DFT results

Within PBEsol ΔSCF on r2SCAN+rVV10 geometries, a C atom (bonded to 3 H and C; one of 4 alike) of intact adsorbed SiH3(NiPr2) on pristine molybdenum (110) substrate (coverage 0.89 per nm²) (remark: its lab check passed, but had no case like this; at best metastable, as a reacted form is lower) is found to have a core-level C 1s binding energy (from the Fermi level, calibrated to one measured line) of 284.95 eV.
A surface C atom (bonded to 3 H, and to C of the adsorbate; 0.5 Å above the adsorbate-free surface's top heavy atom) beside reacted CO (turned into C2H3O (with CH3 from the slab, on Si)) on α-cristobalite SiO2(101) with 4.9 Si-CH3 per nm² (coverage 0.61 per nm²) was studied in HSE06 ΔSCF on r2SCAN+rVV10 geometries (remark: its lab check passed, but had no case like this; other products may be lower), where its core-level C 1s binding energy (from the vacuum level of the adsorbate-free surface, calibrated to one measured line) equals 289.95 eV.
A C atom (bonded to 3 H and C; one of 3 alike) of intact adsorbed GaEt3 on bare Ru(0001) (coverage 0.99 per nm²) was studied in RPBE ΔSCF on r2SCAN+rVV10 geometries (remark: its lab check passed, but had no case like this; at best metastable, as a reacted form is lower), where its core-level C 1s binding energy (from the Fermi level, calibrated to one measured line) equals 284.45 eV.
Within PBEsol ΔSCF on r2SCAN+rVV10 geometries, a C atom (in C2H5; bonded to 3 H and C) of reacted C2H4 (turned into C2H5 (with H from the slab, on Si)) on Si(111) slab with every first-layer Si singly terminated by H (coverage 0.87 per nm²) (remark: other products may be lower) is found to have a core-level C 1s binding energy (from the vacuum level of the adsorbate-free surface, calibrated to one measured line) of 289.38 eV.
Within r2SCAN ΔSCF on r2SCAN+rVV10 geometries, a C atom (in C2H6N; bonded to 3 H and N; one of 2 alike) of the adsorbed product of the step SiMe3(NMe2) → SiMe3* + NMe2* on pristine tungsten (110) substrate (coverage 0.88 per nm²) (remark: its lab check passed, but had no case like this; the product may have lower forms) is found to have a core-level C 1s binding energy (from the Fermi level, calibrated to one measured line) of 285.32 eV.
A C atom (bonded to 3 H and C; one of 2 alike) of intact adsorbed HNEt2 on bare CoSi2(111) slab whose topmost trilayer is Si–Co–Si (coverage 0.91 per nm²) was studied in RPBE ΔSCF on r2SCAN+rVV10 geometries (remark: its lab check passed, but had no case like this; the hole is probably overscreened in this small cell), where its core-level C 1s binding energy (from the Fermi level, calibrated to one measured line) equals 285.39 eV.
A C atom (in a molecule with no bond to the surface; bonded to H, O and 2 C) of intact adsorbed iPrOH on hydroxylated α-Al2O3(0001) termination with 15.3 μ-OH/nm² (coverage 0.73 per nm²) was studied in PBEsol ΔSCF on r2SCAN+rVV10 geometries, where its core-level C 1s binding energy (from the vacuum level of the adsorbate-free surface, calibrated to one measured line) equals 291.20 eV.
A C atom (in C6H18HfN3; bonded to 3 H and N; C-N 1.46 Å) of the adsorbed product of the step Hf(NMe2)4 → Hf(NMe2)3* + NMe2* on bare AlN (10-10) substrate (coverage 1.08 per nm²) was studied in HSE06 ΔSCF on r2SCAN+rVV10 geometries (remark: its lab check passed, but had no case like this; the product may have lower forms), where its core-level C 1s binding energy (from the vacuum level of the adsorbate-free surface, calibrated to one measured line) equals 290.32 eV.